{"compound": "rock-salt ScN", "space_group": "Fm-3m", "system": "(110) surface, 14.2 Å film", "method": "GGA-PBE", "workfunction [eV]": 3.19}
{"compound": "RhCoPtAl₃", "space_group": "P4mm", "system": "neutral antisite Rh on the Pt sublattice, 24 atoms per supercell", "method": "GGA-PBE", "average outward relaxation of the first-neighbor shell around the defect [Å]": -0.012, "maximum host-atom displacement [Å]": 0.029}
{"compound": "ScVTa₂O₈", "space_group": "Imm2", "method": "GGA-PBEsol", "remark": "doubtful", "N(E) within ~0.4 eV of E_F [states/eV per atom]": 0.276, "degree of spin polarisation around E_F [%]": 99.19}
{"compound": "MnNiTe₂", "space_group": "R3m", "system": "freestanding sheet, 4 layers thick", "method": "rev-vdW-DF2", "magnetization M [Bohr magnetons per atom]": 0.85}